{"compound": "Ba2Pt3Cd14", "space_group": "R-3m, no. 166", "method": "r2SCAN", "magnetic moment [μB per atom]": 0.0}